DFT results

Within r²SCAN, the Ba-Mg-Ag-In compound BaMgAg$_{2}$In$_{2}$ (P$\bar{3}$m1) is found to have an electrons per atom (filled shells, Ba 5p) of 6.0, a band centre from the Fermi level (filled shells, Ba 5p) of -14.09 eV, an electrons per atom (filled shells, Ag 4d) of 9.8, a band centre from the Fermi level (filled shells, Ag 4d) of -5.18 eV, an electrons per atom (filled shells, In 5s) of 1.6 and a band centre from the Fermi level (filled shells, In 5s) of -5.50 eV. Within r²SCAN, the calcium copper iridium oxide Ca$_{3}$CuIrO$_{6}$ (C2/c) is found to have a gap slope with pressure of -2.0 meV/GPa, a calculated gap slope with log volume of 0.23 eV, a calculated least direct gap slope with log volume of 0.21 eV, a log moment slope with log volume of 0.29 and a hydrostatic bulk modulus of 118 GPa. Within r²SCAN, Ag$_{2}$GeSiSe$_{4}$ (Pmn2$_{1}$) is found to have a r2SCAN gap without the coupling of 1.52 eV. Within r²SCAN, the gold hafnium nitride AuHf$_{4}$N$_{3}$ (P6$_{3}$/mmc) is found to have a width of hyperbolic range of 0.00 eV and a mean interband ε2 from 800 to 2500 nm of 53. Within r²SCAN, the yttrium scandium gold carbide Y$_{2}$Sc$_{4}$Au$_{3}$C$_{3}$ (C2/c) is found to have a plasma frequency of 2.20 eV, a rms Fermi velocity of 2.34 ×10⁵ m/s, a resistivity times mean free path of 26.9 ×10⁻¹⁶ Ω m², a lowest plasma frequency of 2.04 eV, a highest plasma frequency of 2.30 eV and a resistivity times mean free path along best axis of 24.6 ×10⁻¹⁶ Ω m². Within r²SCAN, the Sc-Ti-Ir compound ScTiIr (P$\bar{6}$2m) is found to have a states at the Fermi level of 1.23 per eV per atom. Within HSE06, the cesium lanthanum fluoride Cs$_{3}$LaF$_{6}$ (C2/m) is found to have a calculated band gap of 7.7 eV. Within r2SCAN+rVV10, Sr$_{2}$TeI$_{2}$ (P$\bar{3}$m1) is found to have a calculated least direct gap with spin-orbit coupling of 3.42 eV. Within r2SCAN+rVV10, La$_{4}$Bi$_{4}$O$_{3}$S$_{8}$F (I$\bar{4}$2m) is found to have a states at the Fermi level per eV per atom of its element (F 2p) of 0.002. the rubidium sodium nickel arsenide RbNaNiAs$_{2}$ (Cmcm) was studied in r²SCAN, where its nearest neighbours (Ni–As) equals 2.34 Å, its nearest neighbours (Na–Ni) equals 2.91 Å and its nearest neighbours (Rb–As) equals 3.51 Å. Within r²SCAN, the Ti-Rh-Au compound Ti$_{6}$RhAu (Pm$\bar{3}$) is found to have a reflectance (450 nm) of 46 %, a reflectance (550 nm) of 61 %, a reflectance (633 nm) of 66 % and a reflectance (650 nm) of 67 %. Within r2SCAN+rVV10, the calcium bismuth arsenide Ca$_{5}$Bi$_{2}$As$_{2}$ (Cmce) is found to have a field gradient Vzz (Bi) of -65.3 ×10²¹ V/m², a field gradient's asymmetry (Bi) of 0.85, a quadrupole coupling size (Bi) of 667 MHz, a highest NQR line (Bi) of 104 MHz, a field gradient Vzz (As) of -2.79 ×10²¹ V/m² and a field gradient's asymmetry (As) of 0.77.